We ran r²SCAN on Hf substituting for Ti (next to 1 Ru) in Ti4TaRu (C2/m) (1 in 24) and found that its substitution energy is 0.43 eV.
We ran SevenNet-l3i5 (machine-learned potential) on Nb$_5$Ge(010) surface (Cmmm) (13.5 Å slab) and found that its surface energy is 2.16 J/m².
When Pt$_3$Ti$_2$ZrSi$_3$ (P3m1) is calculated with r²SCAN, the mean electron mass is 0.51 electron masses.
We ran TASK on a 2D slab of Sn$_2$SSe$_3$ (Cm) (1-layer) (remark: doubtful) and found that its ionization potential is 6.44 eV.
When AgPdCa$_4$ (P4/mcc) is calculated with SevenNet-0 (machine-learned potential), the shear modulus (Hill average) is 9.99 GPa, the Young's modulus (Hill average) is 26.77 GPa, the elastic constant C11 is 52.59 GPa, the elastic constant C12 is 26.74 GPa, the elastic constant C13 is 19.39 GPa and the elastic constant C33 is 29.32 GPa.
When NiFe$_3$ (Pm$\bar{3}$n) is calculated with SOGGA, the density of states within about 0.4 eV of the Fermi level is 1.065 states/eV per atom, the spin polarisation near the Fermi level is -38.36 % and the largest spin moment on one atom is 2.483 μB.
We ran HSE on Cu$_8$Fe(001) surface (I4/mmm) (5.3 Å slab) (remark: not the ground state) and found that its density of states within about 0.2 eV of the Fermi level is 0.336 states/eV per atom and its largest spin moment on one atom is 3.592 μB.
When a vanadium dopant on a Pt site in Cr3Si-type PtTi$_3$ (on 1 of 8 sublattice sites) is calculated with HISS, the density of states within about 0.4 eV of the Fermi level is 0.849 states/eV per atom.
When a Ge dopant on a S site ($\mathrm{Ge_{S}}$) in 2H-tungsten disulfide (on 1 of 16 sublattice sites) is calculated with rev-vdW-DF2 (remark: doubtful: it includes the strain energy of another functional's geometry), the substitution energy is 3.60 eV.
We ran mBEEF on V$_2$ZrB$_2$(100) surface (I4/mmm) (10.2 Å slab) and found that its density of states within about 0.2 eV of the Fermi level is 0.675 states/eV per atom.
We ran PBEsol+SOC on Al$_3$FeMn$_2$(101) surface (P4/mmm) (5.4 Å slab) and found that its net moment is 1.15 μB per atom.
When a Cr dopant on a Mn site ($\mathrm{Cr_{Mn}}$) in MnSr$_2$Te$_2$F$_2$ (P$\bar{4}$m2) (on 1 of 4 sublattice sites) is calculated with HSE, the calculated widest gap near the Fermi level is 1.877 eV, the calculated gap between filled and empty levels is 0.000 eV, the net spin moment of the cell is 1 μB and the largest spin moment on one atom is 4.432 μB.
When In3CuAl3Ge2 (P-62m) is calculated with HSE, the calculated band gap is 0.00 eV.
We ran HSE on CdS (R3m) and found that its lattice constant a is 4.168 Å, its lattice constant c is 50.84 Å, its density is 4.704 g/cm³, its mean distance to the nearest neighbour is 2.548 Å and its shortest distance between two atoms is 2.547 Å. Measurements on CdS (greenockite, hexagonal, P63mc) find a density of 4.82 g/cm³.
When a B-on-Zn substitution (site 4 of 4) in MgS3Te2Zn4 (No. 160) (25% B-doped) is calculated with r²SCAN, the lattice constant a is 4.138 Å, the lattice constant c is 48.31 Å, the mean distance from the doped site to its 4 nearest neighbours is 2.370 Å and the change in volume per atom is -0.663 %.
We ran HSE03 on AlCuCo(100) surface (P2$_1$/m) (7.7 Å slab) (remark: doubtful: it includes the strain energy of another functional's geometry) and found that its surface energy is 1.75 J/m².